At the LAK level, NbTa [Cmmm] shows a calculated energy band gap of 0.0 eV.

According to HSE06@PBE, MgCd$_{2}$ZnSe$_{4}$ [P3m1] has a calculated energy band gap of 1.9 eV.

According to PBE0, Hf$_{3}$Si$_{3}$N$_{8}$ [P$\bar{6}$] (keeping the Ge$_{3}$Si$_{3}$N$_{8}$ lattice) has a calculated energy band gap of 2.9 eV.

According to LDA, YTlO$_{3}$ [R32] (keeping the YInO$_{3}$ lattice) has a calculated energy band gap of 1.2 eV.

According to HSE03, Zn$_{2}$SeTe [R3m] has a calculated energy band gap of 1.4 eV. As measured, ZnSe0.5Te0.5 (alloy, F-43m) has a band gap of 2.3 eV.

At the optB88-vdW level, NaAsTe2 [P4/mbm] shows a calculated energy band gap of 0.0 eV.

According to HSEsol, GaAlAs$_{2}$ [P3m1] ((0001) in-plane biaxial strain of -2.4%, no out-of-plane cell relaxation) has a calculated energy band gap of 1.7 eV.

At the TPSS level, PbSiGe$_{2}$ [Pmm2] (uniaxial strain ε = +0.8% along [100]) shows a calculated energy band gap of 0.0 eV.

According to GW (G0W0@LDA), HfPtS4 [P2/m] (remark: doubtful: the step to a band edge, which was taken from another method's bands, may not hold here) has a calculated energy band gap of 1.3 eV.

According to r2SCAN+D3(BJ), Ca4P2O [I4/mmm] has a calculated energy band gap of 1.6 eV.

According to SCAN, GaAlNAs [Pmm2] has a calculated energy band gap of 0.0 eV.

At the r2SCANh level, HfGe$_{2}$SiO$_{8}$ [Pm] ((001) biaxial strain, ε = +1.6%) shows a calculated energy band gap of 3.4 eV.

At the PBE0 level, Mg$_{3}$S$_{2}$Se [P3m1] (pressurized to 3 GPa) shows a calculated energy band gap of 4.7 eV.

According to r2SCAN, In5ScN6 [P31m] (on the lattice of In5AlN6) has a calculated energy band gap of 1.2 eV.

At the HSE06 level, Nb$_{2}$Se$_{5}$ [Pbam] shows a calculated energy band gap of 0.5 eV.

According to HSE06@PBE, KTO (KTaO$_{3}$) [Pm$\bar{3}$m] has a calculated energy band gap of 3.9 eV. As measured, KTaO3 (Pm-3m) has a band gap of 3.6 eV (perovskite).

According to HSE06+D3(BJ), sulfur (S) [P3$_{1}$21] has a calculated energy band gap of 2.8 eV. In experiments on S (orthorhombic, Fddd), the band gap is 2.6 eV.

According to PBE0@PBE, MgCdSe$_{2}$ [R3m] ((10$\bar{1}$0) in-plane biaxial strain of +1%, no out-of-plane cell relaxation) has a calculated energy band gap of 2.6 eV.

At the r2SCAN level, Ba$_{3}$Ti$_{3}$O$_{8}$ [C2/m] (uniaxial strain ε = +2% along [100]) shows a calculated energy band gap of 0.0 eV.

At the MS2 level, AuPb4 [Ccce] (started as Aea2) shows a calculated energy band gap of 0.0 eV.

According to HSE06@PBE, ZnSiN2 [P3m1] (+3% biaxial strain in the (11-20) plane) has a calculated energy band gap of 1.7 eV.

According to PBEsol, In3AlO6 [Cm] has a calculated energy band gap of 1.6 eV.

According to HSE06@PBE, GeSi5N8 [I-4] has a calculated energy band gap of 5.2 eV.

At the PBEsol+U level, HZO (HfZrO$_{4}$) [P$\bar{4}$m2] shows a calculated energy band gap of 4.2 eV.